DFT results

## Nb6Cr5Ni (Immm, #71), -3.6% strain applied along the [001] axis
rMS-RPBEl results
theoretical energy gap: 0.00 eV

## SrMgPt4Sn2 (R-3m, #166), uniaxial ε_[0001] = +1.5%, ε_⊥ = 0
DFT (PBEsol) results
theoretical energy gap: 0.00 eV

## ZnO (P3m1), -2.4% uniaxial strain along [11-20]
HSE06 hybrid DFT results
theoretical energy gap: 2.38 eV
observed: unstrained ZnO (phase not stated): band gap 3.37 eV (direct, bulk, approximate)

## PbCl2F (I4/mmm, #139)
GW (G0W0@HSE06) results
theoretical energy gap: 2.72 eV

## TiPtO4 (P2/m, #10)
HSE06+D3(BJ) results
remark: doubtful
theoretical energy gap: 1.36 eV

## BaSrNi2Zn2Ge4 (C222, #21), at 12 GPa
SCAN+rVV10 results
theoretical energy gap: 0.00 eV

## CmCl3 (P63/m, #176), shear strain of +3.6% between the [11-20] and [1-100] directions
HSE06 hybrid DFT results
theoretical energy gap: 5.42 eV

## 2H-barium nickelate (P63/mmc, #194), (0001) in-plane biaxial strain of +1%
DFT-LDA results
theoretical energy gap: 1.02 eV

## Sn2HgZn2Te5 (R3m, #160)
DFT-LDA results
theoretical energy gap: 0.00 eV

## C26H18N4Ni (Cmc21, #36), at 1 GPa
HSE06 hybrid DFT results
theoretical energy gap: 2.17 eV

## HfZr2Se6 (P-31c, #163), (0001) in-plane biaxial strain of +2%
GLLB-SC results
theoretical energy gap: 1.19 eV

## K2CdSiSe4 (I-42m, #121)
HSE06 hybrid DFT results
theoretical energy gap: 1.81 eV

## Ga3In2N4Sb (Cm, #8)
r2SCAN meta-GGA results
theoretical energy gap: 0.00 eV

## NbCu2CoAl2 (Pmma, #51), constrained to the NbRu2CoAl2 lattice
r2SCAN+rVV10 results
theoretical energy gap: 0.00 eV

## Ga7N2P5 (I-4m2, #119)
HSE06 hybrid DFT results
theoretical energy gap: 1.24 eV

## YAlGaN3 (Imm2)
HSE06 hybrid DFT results
theoretical energy gap: 2.64 eV